Compound & Symmetry & Method & Result & measured \\
\hline
tetragonal CaNiGe3 & I4mm & r2SCAN & bulk modulus 88 GPa & - \\
monoclinic Zr2V4Ga3N3 & C2/c & r2SCAN & states at the Fermi level 0.45 per eV per atom & - \\
orthorhombic KTiF4 & Pnma & r²SCAN+U & electron density of states mass 33 m_e; effective density of conduction states at 300 K 4.7e+21 per cm³; distance to the next conduction band of its spin 0.00 eV; hole mass 28 m_e; hole density of states mass 29 m_e; effective density of valence states at 300 K 4e+21 per cm³ & - \\
MgTi2O4 & P1 & r²SCAN+U & shear modulus 58.6 GPa; Young's modulus 158 GPa; Poisson ratio 0.34; density 3.92 g/cm³; hydrostatic bulk modulus 167 GPa; universal anisotropy index 1.3 & MgTi2O4 (spinel, Fd-3m): density 4.05 g/cm³ (pycnometry) \\